Compound & Case & Functional & Remark & Molecular adsorption energy (negative if bound) [eV] \\
\hline
bare TiN(100) & tricarbonyl(trimethylenemethane)ruthenium adsorbed on a full inhibitor layer of 1,3-dimethylimidazol-2-ylidene (bound by IMe → C5H7N2* + ½ H2; 3.4 per nm²), less one molecule per cell,, 1.78 nm² cell & rev-vdW-DF2//r2SCAN+rVV10 & not checked against measurements & -0.55 \\
monoclinic HfO2(-111) chlorinated to 2.3 Cl/nm² at terminal sites and 6.9 Cl/nm² at bridging sites & aniline adsorbed, in-plane cell area 1.31 nm² & r2SCAN+rVV10 & not checked against measurements; includes the strain of a crowded layer & -0.66 \\
Cu (100), bare & HfCl4 adsorbed on a full inhibitor layer of butanethiol (bound by BuSH → C4H9S* + ½ H2; 5.9 per nm²), in-plane cell area 1.01 nm² & r2SCAN+rVV10 & not checked against measurements & -0.34 \\
methylated amorphous SiO2 (a model of SiOCH), with 2.8 Si-CH3 and 1.4 OH per nm² & TiI4 adsorbed on a full inhibitor layer of (dimethylamino)trimethylsilane (bound by SiMe3(NMe2) + H* → SiC3H9* + C2H7N; 0.7 per nm²), 1.45 nm² cell & HSE06-D3(BJ)//r2SCAN+rVV10 & not checked against measurements; one patch of a glass that a learned potential made; the slab may have a lower form & -0.96 \\
W (110), bare & bis(acetylacetonato)dioxomolybdenum adsorbed on a full inhibitor layer of acetylacetone (enol) (bound by Hacac → C5H7O2* + ½ H2; 2.7 per nm²), in-plane cell area 1.48 nm² & rev-vdW-DF2//r2SCAN+rVV10 & not checked against measurements & -0.75 \\
Mo (110), bare & bis(cyclopentadienyl)dimethylhafnium adsorbed, in-plane cell area 1.12 nm² & rev-vdW-DF2//r2SCAN+rVV10 & this method missed its lab check on desorption; the adsorbed molecule has a nearly broken bond & -1.86 \\
amorphous MoO3 with 4.1 OH per nm² (a model of molybdenum's native oxide), carrying the product of O-H* + Mo(NtBu)2(NMe2)2 → O-Mo(NtBu)2(NMe2)* + HNMe2 & H2 adsorbed, in-plane cell area 1.46 nm² & r2SCAN+rVV10 & not checked against measurements; one patch of a glass that a learned potential made & -0.10 \\
bare Ru(0001) & H2 adsorbed on a full inhibitor layer of benzaldehyde (bound by benzaldehyde → C7H5O* + ½ H2; 2.5 per nm²), 1.57 nm² cell & rev-vdW-DF2//r2SCAN+rVV10 & r2SCAN+rVV10 missed its lab check on layers' densities and losses; includes a rearrangement of the surface & -0.04 \\